First-principles data

r2SCAN on r2SCAN+rVV10 geometries gives a free-standing (110) slab of monoclinic (P21/c) Hf0.5Zr0.5O2 with 8 cation layers (Hf and Zr ordered on alternate planes, bare 2×1 slab) (remark: not checked against measurements) a surface formation energy (mean of both faces) of 1.6 J/m2, an energy with respect to the bulk monoclinic (P21/c) phase of 469.8 meV per cation, a ΔE_bulk of the parent phase relative to the m-phase (P21/c) of 0.3 meV per cation and an abs. face-to-face vacuum-level offset of 0.05 eV.
r2SCAN+rVV10 predicts that an isolated Ru adatom on strained Cu(111) (in-plane εxx = εyy = −1.5%) (remark: not checked against measurements) has a lowest-barrier direction's hop activation energy of 0.015 eV.
r2SCAN gives the palladium interstitial (Pd_i) in cubic Y2O3 (remark: the spin is unsure; a lower state may be missing) a Pd local moment for q = +3 (PAW sphere) of 0.49 μB, a Pd local moment for q = +1 (PAW sphere) of 0.66 μB and a Pd local moment for q = -3 (PAW sphere) of 0.02 μB.
r2SCAN+rVV10 predicts that the etch step (*O)2Si(OH)2 + H2O(g) + H2O(g) → (*O)Si(OH)3 + *OH + H2O(g) (H2O breaking the Si-O back bond, with a second H2O as the proton's relay; once the site has reacted with 1 H2O) on a-SiO2 surface with OH coverage of 4.1 nm⁻² (scission of the 1.63 Å bond at the Si with starting Si-O bonds of 1.62, 1.63, 1.63 and 1.64 Å, in-plane cell area 1.45 nm²) (remark: one patch of a glass that a learned potential made; one site of one small amorphous model; the surface is metastable, as it has a lower form; charges from the smooth valence density) has a Bader charge QB (reacting Si, TS) of 3.24 e.